Calculated properties

Cd5ZnSe3Te3 (Cm) was studied in PBEsol, where its electron effective mass equals 0.05 mₑ.

A sheet of 2H-WSSe (P63mc) (3 layers) was studied in LDA, where its electron effective mass equals 0.59 mₑ.

Within PBEsol, sodium lanthanum zinc phosphide (NaLaZn₄P₄) (P2/m) is found to have an electron effective mass of 0.27 mₑ.

Within LAK, Al₄GeO₈ (C2/m) is found to have an electron effective mass of 0.43 mₑ.

Within RPBE, a two-dimensional crystal of orthorhombic germanium monoselenide (1L) (remark: doubtful) is found to have an electron effective mass of 0.19 mₑ.

Within PBE, Cd₂Zn₃S₄Se (Cm) is found to have an electron effective mass of 0.13 mₑ.

Within PBE+D3(BJ), a two-dimensional crystal of antimony(III) phosphate (P2₁/m) (1L) is found to have an electron effective mass of 1.74 mₑ.

Within MS2, a sheet of 2H-WTe2 (P63/mmc) (2 layers) (remark: doubtful) is found to have an electron effective mass of 0.31 mₑ.

Within PBEsol, Zn2InGaAl2O8 (C2/m) is found to have an electron effective mass of 0.27 mₑ.

Within PBE+D3, Al₄In₈P₁₀SbAs (Cm) is found to have an electron effective mass of 0.08 mₑ.

Within PBE+D3(BJ), HfSSe (P3m1) is found to have an electron effective mass of 0.50 mₑ.

indium aluminum oxide (InAlO₃) (R32) was studied in PBE, where its electron effective mass equals 0.25 mₑ.

Within PBEsol, ordered Cd₀.₈Hg₀.₂Te (I-4) is found to have an electron effective mass of 0.03 mₑ.

ScAgP2S6 (P-31c) was studied in PBE+D3(BJ), where its electron effective mass equals 2.38 mₑ.

Within PBE, LaKC₂O₆ (Pmn2₁) is found to have an electron effective mass of 1.91 mₑ.

Within PBEsol, yttrium scandium indium nitride (YSc₃InN₅) (Imm2) is found to have an electron effective mass of 0.29 mₑ.

Zn4SiGe3N8 (P1) was studied in GLLB-SC, where its electron effective mass equals 0.24 mₑ.

yttrium niobate (P2₁) was studied in PBEsol, where its electron effective mass equals 1.54 mₑ.

Within LAK, KCsSiF₆ (F-43m) is found to have an electron effective mass of 0.54 mₑ.

Within RPBE, LaPbBaPO₆ (F-43m) (remark: doubtful) is found to have an electron effective mass of 0.49 mₑ.

cubic BAs (F-43m) was studied in r2SCAN, where its electron effective mass equals 0.29 mₑ.

Within PBE+D3(BJ), indium bismuth gallium oxide (InBi₂GaO₆) (R3) is found to have an electron effective mass of 1.68 mₑ.

Within PBE, CaBaF₂Cl₂ (Imma) is found to have an electron effective mass of 0.46 mₑ.

sodium titanium tin oxide (Na₈Ti₃SnO₁₂) (C2) was studied in WC, where its electron effective mass equals 0.95 mₑ.

Within PBE, SnHf₂GeO₈ (Immm) is found to have an electron effective mass of 0.32 mₑ.

HfTiZr2O8 (P-1) was studied in LAK (remark: doubtful), where its electron effective mass equals 1.24 mₑ.

A sheet of Ge2NBr (Pmn21) (2 layers) was studied in rev-vdW-DF2, where its electron effective mass equals 0.25 mₑ.

NbBiLiKO₆ (R3) was studied in PBE, where its electron effective mass equals 0.47 mₑ.

Within r2SCAN+D3(BJ), ordered Al₀.₅Ga₀.₅P (Cm) (remark: doubtful) is found to have an electron effective mass of 0.36 mₑ.

A two-dimensional crystal of hexagonal H₂CdO₂ (1L) was studied in PBE+D3(BJ), where its electron effective mass equals 0.43 mₑ.

Within PBEsol, MgCdZn2Se3S (Cm) is found to have an electron effective mass of 0.12 mₑ.

Within LDA, Pb6Te2SeS3 (C2/m) (remark: doubtful) is found to have an electron effective mass of 0.12 mₑ.